Crystal	Space group	Functional	Volumetric mass density [g cm⁻³]	Energy relative to the most stable decomposition products [meV atom⁻¹]	Cohesion energy [eV per atom]
YLiSiO4	Cmcm	r²SCAN	3.79	65	6.31